- Mg$_{2}$YAs$_{2}$(11$\bar{2}$0) slab [#164], 10.7 Å thick film: DFT-HSE06 E$_{vac}$ − E$_{F}$ 3.31 eV